{"compound": "rhombohedral bismuth ferrite", "method": "r²SCAN+U+rVV10, with HSE06's ε∞", "maximum electromechanical coupling coefficient k_t² [%]": 28.4, "highest longitudinal piezoelectric g constant [mV m/N]": 92.4, "maximum piezoelectric energy-harvesting FOM (e31,f)²/(ε_0ε_r) [GPa]": 37.3, "k²_max (thickness-shear mode) [%]": 43.3}
{"compound": "Mg3WN4", "space_group": "Pmn21", "method": "DFT (r2SCAN)", "maximum electromechanical coupling coefficient k_t² [%]": 11.0, "d_33,max [pC/N]": 14.3, "e_33,max [C m⁻²]": 1.33, "maximum e31,f [C m⁻²]": 1.26, "highest longitudinal piezoelectric g constant [mV m/N]": 127.8, "maximum piezoelectric energy-harvesting FOM (e31,f)²/(ε_0ε_r) [GPa]": 16.1}
{"compound": "Ba2MoO5", "space_group": "I4cm", "method": "DFT (r2SCAN)", "maximum electromechanical coupling coefficient k_t² [%]": 29.8, "d_33,max [pC/N]": 28.6, "e_33,max [C m⁻²]": 2.87, "maximum e31,f [C m⁻²]": 0.82, "highest longitudinal piezoelectric g constant [mV m/N]": 138.6, "maximum piezoelectric energy-harvesting FOM (e31,f)²/(ε_0ε_r) [GPa]": 3.1}
{"compound": "MgAl4HfN6", "space_group": "Cm", "method": "DFT (r2SCAN)", "maximum electromechanical coupling coefficient k_t² [%]": 16.3, "d_33,max [pC/N]": 13.1, "e_33,max [C m⁻²]": 2.20, "maximum e31,f [C m⁻²]": 1.72, "highest longitudinal piezoelectric g constant [mV m/N]": 98.2, "maximum piezoelectric energy-harvesting FOM (e31,f)²/(ε_0ε_r) [GPa]": 25.2}
{"compound": "Mg4MnTe4S", "space_group": "I-4", "method": "r²SCAN+rVV10, with HSE06's ε∞", "maximum electromechanical coupling coefficient k_t² [%]": 0.7, "highest longitudinal piezoelectric g constant [mV m/N]": 68.3, "maximum piezoelectric energy-harvesting FOM (e31,f)²/(ε_0ε_r) [GPa]": 0.4, "k²_max (thickness-shear mode) [%]": 1.9}
{"compound": "KBaTiNbO6", "space_group": "R3m", "method": "DFT (r2SCAN)", "maximum electromechanical coupling coefficient k_t² [%]": 51.2, "e_33,max [C m⁻²]": 7.06, "maximum e31,f [C m⁻²]": 15.26, "highest longitudinal piezoelectric g constant [mV m/N]": 118.3, "maximum piezoelectric energy-harvesting FOM (e31,f)²/(ε_0ε_r) [GPa]": 139.1, "hydrostatic piezoelectric charge coefficient [pC/N]": 24.7}
{"compound": "CsTaO3 (cesium tantalate)", "space_group": "P4mm", "method": "DFT (r2SCAN)", "maximum electromechanical coupling coefficient k_t² [%]": 1.8, "d_33,max [pC/N]": 7.7, "e_33,max [C m⁻²]": 0.39, "maximum e31,f [C m⁻²]": 0.40, "highest longitudinal piezoelectric g constant [mV m/N]": 103.5, "maximum piezoelectric energy-harvesting FOM (e31,f)²/(ε_0ε_r) [GPa]": 1.8}
{"compound": "Na3PO4 (trisodium phosphate)", "space_group": "I-42m", "method": "DFT (r2SCAN)", "maximum electromechanical coupling coefficient k_t² [%]": 7.2, "d_33,max [pC/N]": 10.0, "e_33,max [C m⁻²]": 0.57, "maximum e31,f [C m⁻²]": 0.57, "highest longitudinal piezoelectric g constant [mV m/N]": 197.6, "maximum piezoelectric energy-harvesting FOM (e31,f)²/(ε_0ε_r) [GPa]": 7.1}